Simulation summary

V2Mn3Ga (Cmmm) by r²SCAN → net magnetic moment 0.70 μB/atom
Co3Ni (P63/mmc) by r²SCAN → net magnetic moment 1.51 μB/atom